Calculations on tin substituting for indium in CsPbInCl6 (space group P312, trigonal) (16.7% Sn) with r²SCAN+rVV10 yield a net magnetic moment of the simulation cell (spin only) of 1 Bohr magnetons and a maximum spin magnetic moment on a single atom of 0.308 Bohr magnetons.

Calculations on cobalt substituting for tin in alpha-tin monosulfide (1 in 16) with DFT-PBEsol (remark: doubtful: the moment doesn't fit the electron count, so bands are partly filled on this k-mesh) yield a net magnetic moment of the simulation cell (spin only) of 2.873 Bohr magnetons and a maximum spin magnetic moment on a single atom of 2.005 Bohr magnetons.

Calculations on phosphorus substituting for sulfur (site 3 of 4) in WSnS4 (space group P-3m1, trigonal) (1 in 24) with N12 (remark: doubtful) yield a net magnetic moment of the simulation cell (spin only) of 0.106 Bohr magnetons and a maximum spin magnetic moment on a single atom of 0.016 Bohr magnetons.

With r²SCAN+D3(BJ), we obtain for a neutral vacancy on the antimony sublattice (site 3 of 3) in ScSb3Se4Te2 (space group P1, triclinic) (30-atom cell) (remark: doubtful: the moment doesn't fit the electron count, so bands are partly filled on this k-mesh) a net magnetic moment of the simulation cell (spin only) of 0.646 Bohr magnetons and a maximum spin magnetic moment on a single atom of 0.144 Bohr magnetons.